Simulation summary

Compound  Symmetry  Method  Mean density of states in a window of roughly ±0.4 eV centred on E_F [states/eV per atom]  Degree of spin polarisation around E_F [%]  Maximum site-projected spin moment [Bohr magnetons]
Fe2 Ni5 Pt5  C2/m, #12  DFT (r2SCAN)  0.805  -58.10  3.340